Computed values

Heusler TiFe₂Sn(110) slab (space group Fm3̄m), t_film = 10.5 Å
functional: SevenNet-l3i5 (machine-learned potential)
surface energy per unit area: 1.2 J/m2

TiW intermetallic (space group Cmmm), (010) face, t_film = 13.7 Å
functional: PBEsol
remark: doubtful: it includes the strain energy of another functional's geometry
surface energy per unit area: 2.7 J/m2

Mg₂SSe(112̄0) slab (space group P3m1), t_film = 10.4 Å
functional: r²SCAN+D3(BJ)
remark: doubtful: it includes the strain energy of another functional's geometry
surface energy per unit area: 0.7 J/m2

TiSi2-type titanium digermanide(100) slab, t_film = 8.7 Å
functional: LDA
remark: doubtful: it includes the strain energy of another functional's geometry
surface energy per unit area: 1.8 J/m2

In3Al2P3As2 (space group Cm), (010) surface, 4.1 Å film
functional: PBEsol
surface energy per unit area: 0.6 J/m2

hexagonal manganese monoantimonide(101̄0) slab, t_film = 14.2 Å
functional: PET-OMat-S (machine-learned potential)
surface energy per unit area: 0.8 J/m2

TiAl2 (space group I41/amd), (001) surface, 17.9 Å film
functional: revPBE
remark: doubtful: it includes the strain energy of another functional's geometry
surface energy per unit area: 1.4 J/m2

gold(110) slab (space group Im3̄m), t_film = 11.5 Å
functional: PBE+rVV10L
remark: doubtful: it includes the strain energy of another functional's geometry
surface energy per unit area: 1.1 J/m2
lab value: Au (fcc, Fm-3m): mean surface energy 1.4 J/m² (solid surface tension)

strontium silver nickel arsenide (SrAgNiAs₂) (space group I4̄m2), (100) face, t_film = 4.3 Å
functional: r²SCAN
remark: doubtful: it includes the strain energy of another functional's geometry
surface energy per unit area: 0.7 J/m2

cadmium tin diphosphide(112̄0) slab (space group R3m), t_film = 6.3 Å
functional: PBE
surface energy per unit area: 0.5 J/m2

lithium hydride(001) slab (space group Fm3̄m), t_film = 16.1 Å
functional: PBE
surface energy per unit area: 0.3 J/m2

magnesium cadmium zinc oxide (MgCdZn₂O₄) (space group Amm2), (010) face, t_film = 3.9 Å
functional: CHGNet 0.3.0 (machine-learned potential)
surface energy per unit area: 1.9 J/m2

iron cobalt nickel boride (Fe₂CoNiB₂) (space group Fmm2), (110) face, t_film = 7.1 Å
functional: PET-OMat-S (machine-learned potential)
surface energy per unit area: 2.4 J/m2

wurtzite GaP (space group P63mc), (10-10) surface, 10.1 Å film
functional: r²SCAN
remark: doubtful: it includes the strain energy of another functional's geometry
surface energy per unit area: 0.8 J/m2
lab value: GaP (F-43m): surface energy 2.6 J/m² (single crystal, (100) face, indentation bend fracture)

vacancy-ordered double perovskite rubidium hexachloropalladate(IV) (space group Fm3̄m), (111) face, t_film = 11.4 Å
functional: r²SCAN
surface energy per unit area: 0.1 J/m2

MgSnSTe(112̄0) slab (space group R3m), t_film = 14.2 Å
functional: r²SCAN
remark: doubtful: it includes the strain energy of another functional's geometry
surface energy per unit area: 0.2 J/m2

PtCu₄ intermetallic (space group R3̄m), (101̄1) face, t_film = 6.8 Å
functional: MEAM (force field)
surface energy per unit area: 1.4 J/m2

TiNbO4 (space group I-4m2), (100) surface, 3.9 Å film
functional: PBEsol
surface energy per unit area: 0.6 J/m2

Al₂NP(112̄0) slab (space group P3m1), t_film = 7.0 Å
functional: PBE+D3(BJ)
remark: doubtful: it includes the strain energy of another functional's geometry
surface energy per unit area: 0.7 J/m2

zinc-blende magnesium monoxide(110) slab, t_film = 11.2 Å
functional: r²SCAN+rVV10
remark: doubtful: it includes the strain energy of another functional's geometry
surface energy per unit area: 1.7 J/m2
lab value: MgO (Fm-3m): mean surface energy 1 J/m² (298 K, in vacuum or inert gas)

Ta (space group Im-3m), (111) surface, 6.6 Å film
functional: PBEsol
surface energy per unit area: 3.0 J/m2
lab value: Ta (Im-3m): mean surface energy 2.5 J/m² (solid at melting point)

elemental tin(001) slab (space group Cmce), t_film = 12.9 Å
functional: MACE-MPA-0 (machine-learned potential)
surface energy per unit area: 0.3 J/m2
lab value: Sn (I41/amd): mean surface energy 0.685 J/m² (in Sn vapour, wire stretching)

NiCuAl intermetallic (space group P3m1), (112̄0) face, t_film = 4.0 Å
functional: PBEsol
surface energy per unit area: 1.8 J/m2

RbSbF6 (space group R-3), (11-20) surface, 15.5 Å film
functional: SevenNet-l3i5+D3(BJ) (machine-learned potential)
surface energy per unit area: 0.2 J/m2